First-principles data

r2SCAN+rVV10 run on 2-cation-layer free-standing (100) slab of α-PbO2-structured GeO2 (Pbcn), bare slab, Miller indices for a 4.3 × 5.3 × 4.8 Å cell (remark: not checked against measurements; the film left that phase as it relaxed, and what it became depends on the search) finished: surface excess stress per side of the slab, parallel to the 4.77 Å cell axis (negative if compressive) = -7.23 N/m, half the slab's total excess 2D stress perpendicular to the 4.77 Å lattice vector (tensile positive) = -1.79 N/m, excess shear stress abs(σ12) per slab surface (axis 1 along the 4.77 Å lattice vector) = 0.00 N/m